Formula, Space group, Functional, Electronic density of states near the Fermi level (within about 0.2 eV) [states/eV per atom], ⟨vF⟩ [10⁵ m/s], DOS spin polarization near EF [%], Maximum spin magnetic moment on a single atom [μB]
AlCo, R3̄m, DFT (PBE), 0.871, 3.332, -48.52, 0.840